HSE06 run on Sr3Tl (P4/mmm) finished: cell volume per atom = 45.3 Å3/atom
r2SCAN run on Ag3Cu2NiIn2 (R3m), at 5 GPa finished: calculated energy gap = 0.00 eV
r2SCAN run on Cu5MgS3Te3 (P3m1) finished: E_form = -0.27 eV/atom
MACE-MPA-0 (machine-learned potential) run on ordered Cs2PdTe1.5Se0.5 (C2/m), Cm order with 0% unlike pairs finished: cell volume per atom = 38.3 Å3/atom